First-principles data

A surface Ta atom (bonded to 10 Ta, and to Cl and Hf of the adsorbate; 0.1 Å above the adsorbate-free surface's top heavy atom) beside the adsorbed product of the step HfCl4 → HfCl3* + Cl* on bare Ta(110) (coverage 0.81 per nm²) was studied in RPBE ΔSCF on r2SCAN+rVV10 geometries (remark: its lab check passed, but had no case like this; the product may have lower forms), where its EB(Ta 4f7/2) (EF = 0, calibrated to one experimental line) equals 22.04 eV and its binding energy offset of the tantalum 4f7/2 photoemission peak from the substrate's own peak equals 0.47 eV.